Simulation summary

According to PBEsol+DMFT, Fe$_2$CoPt$_3$Ni$_2$ (R3m) has a largest long-lived d-shell local moment in the paramagnetic state of 2.520 Bohr magnetons and a largest instantaneous d-shell magnetic moment of 2.768 Bohr magnetons. At the PBEsol+DMFT level, Ni$_3$In$_2$Te$_2$ (C2/m) (+0.5% biaxial strain in the (100) plane) shows a largest long-lived d-shell local moment in the paramagnetic state of 0.058 Bohr magnetons, a largest instantaneous d-shell magnetic moment of 0.964 Bohr magnetons and a mass enhancement m*/m of 1.223. According to PBEsol+DMFT, Sr$_2$LaFe$_3$O$_9$ (P$\bar{3}$m1) (+1% biaxial strain in the (0001) plane, other dimensions held) has a largest long-lived d-shell local moment in the paramagnetic state of 4.009 Bohr magnetons and a largest instantaneous d-shell magnetic moment of 4.132 Bohr magnetons. At the PBEsol+DMFT level, CoRh$_2$Pd$_2$ (I4/mmm) shows a largest long-lived d-shell local moment in the paramagnetic state of 1.148 Bohr magnetons, a largest instantaneous d-shell magnetic moment of 1.811 Bohr magnetons and a mass enhancement m*/m of 1.959. At the PBEsol+DMFT level, VIr2Co (Pmmn) shows a largest long-lived d-shell local moment in the paramagnetic state of 0.298 Bohr magnetons, a largest instantaneous d-shell magnetic moment of 1.806 Bohr magnetons and a mass enhancement m*/m of 1.286. According to PBEsol+DMFT, VSi3C4 (R3m) (on the lattice of NbSi3C4) has a largest long-lived d-shell local moment in the paramagnetic state of 0.391 Bohr magnetons, a largest instantaneous d-shell magnetic moment of 1.724 Bohr magnetons and a mass enhancement m*/m of 1.295. At the PBEsol+DMFT level, AgMnPO$_5$ (P$\bar{1}$) shows a largest long-lived d-shell local moment in the paramagnetic state of 2.921 Bohr magnetons and a largest instantaneous d-shell magnetic moment of 3.097 Bohr magnetons. At the PBEsol+DMFT level, RbKMoCl$_4$Br$_2$ (C2) (+2.4% uniaxial strain along [001], other dimensions held) shows a largest long-lived d-shell local moment in the paramagnetic state of 1.867 Bohr magnetons and a largest instantaneous d-shell magnetic moment of 2.279 Bohr magnetons. At the PBEsol+DMFT level, TaMo$_3$O$_8$ (R$\bar{3}$) shows a largest long-lived d-shell local moment in the paramagnetic state of 1.987 Bohr magnetons and a largest instantaneous d-shell magnetic moment of 2.381 Bohr magnetons. According to PBEsol+DMFT, V2Zr2Se7Te (Pm) has a largest long-lived d-shell local moment in the paramagnetic state of 1.306 Bohr magnetons, a largest instantaneous d-shell magnetic moment of 2.108 Bohr magnetons and a mass enhancement m*/m of 2.039. According to PBEsol+DMFT, NiCuO6 (R-3) has a largest long-lived d-shell local moment in the paramagnetic state of 0.062 Bohr magnetons, a largest instantaneous d-shell magnetic moment of 1.264 Bohr magnetons and a mass enhancement m*/m of 1.043. According to PBEsol+DMFT, CaMn$_2$P$_2$ (I4/mmm) (-0.5% biaxial strain in the (001) plane) has a largest long-lived d-shell local moment in the paramagnetic state of 1.022 Bohr magnetons, a largest instantaneous d-shell magnetic moment of 2.119 Bohr magnetons and a mass enhancement m*/m of 2.409. At the PBEsol+DMFT level, FePt$_3$Ni$_2$ (P$\bar{1}$) (C2/m order) shows a largest long-lived d-shell local moment in the paramagnetic state of 2.787 Bohr magnetons and a largest instantaneous d-shell magnetic moment of 2.958 Bohr magnetons. At the PBEsol+DMFT level, PtCo3Al4 (Im-3m) shows a largest long-lived d-shell local moment in the paramagnetic state of 0.364 Bohr magnetons, a largest instantaneous d-shell magnetic moment of 1.361 Bohr magnetons and a mass enhancement m*/m of 1.687. According to PBEsol+DMFT, Zr$_2$CoNiSi$_2$ (R$\bar{3}$m) has a largest long-lived d-shell local moment in the paramagnetic state of 0.055 Bohr magnetons, a largest instantaneous d-shell magnetic moment of 1.331 Bohr magnetons and a mass enhancement m*/m of 1.065. According to PBEsol+DMFT, FeCoPt (P6$_3$/mmc) (at 6 GPa) has a largest long-lived d-shell local moment in the paramagnetic state of 2.454 Bohr magnetons and a largest instantaneous d-shell magnetic moment of 2.715 Bohr magnetons. According to PBEsol+DMFT, CoCu3 (P4/nmm) has a largest long-lived d-shell local moment in the paramagnetic state of 0.776 Bohr magnetons, a largest instantaneous d-shell magnetic moment of 1.583 Bohr magnetons and a mass enhancement m*/m of 2.096. At the PBEsol+DMFT level, iron monoboride (FeB) (P$\bar{6}$m2) (+1.5% uniaxial strain along [1-100]) shows a largest long-lived d-shell local moment in the paramagnetic state of 0.187 Bohr magnetons, a largest instantaneous d-shell magnetic moment of 1.643 Bohr magnetons and a mass enhancement m*/m of 1.395. At the PBEsol+DMFT level, pentaniobium trisilicide (Nb$_5$Si$_3$) (I4/mcm) (at 8 GPa) shows a largest long-lived d-shell local moment in the paramagnetic state of 0.071 Bohr magnetons, a largest instantaneous d-shell magnetic moment of 1.717 Bohr magnetons and a mass enhancement m*/m of 1.088. According to PBEsol+DMFT, Co$_2$NiAl (Fm$\bar{3}$m) (+0.8% uniaxial strain along [111]) has a largest long-lived d-shell local moment in the paramagnetic state of 0.564 Bohr magnetons, a largest instantaneous d-shell magnetic moment of 1.467 Bohr magnetons and a mass enhancement m*/m of 1.994. At the PBEsol+DMFT level, cubic BaFeO$_3$ (+1.2% uniaxial strain along [001]) shows a largest long-lived d-shell local moment in the paramagnetic state of 3.814 Bohr magnetons and a largest instantaneous d-shell magnetic moment of 3.969 Bohr magnetons. At the PBEsol+DMFT level, RuFeP$_2$ (P2$_1$/m) (+1% biaxial strain in the (001) plane) shows a largest long-lived d-shell local moment in the paramagnetic state of 0.302 Bohr magnetons, a largest instantaneous d-shell magnetic moment of 1.650 Bohr magnetons and a mass enhancement m*/m of 1.409. At the PBEsol+DMFT level, Mo$_6$Co$_7$ μ phase (+0.8% uniaxial strain along [0001]) shows a largest long-lived d-shell local moment in the paramagnetic state of 0.513 Bohr magnetons, a largest instantaneous d-shell magnetic moment of 1.803 Bohr magnetons and a mass enhancement m*/m of 1.430. According to PBEsol+DMFT, CoCu$_2$In$_3$ (P$\bar{3}$m1) has a largest long-lived d-shell local moment in the paramagnetic state of 0.199 Bohr magnetons, a largest instantaneous d-shell magnetic moment of 1.348 Bohr magnetons and a mass enhancement m*/m of 1.304.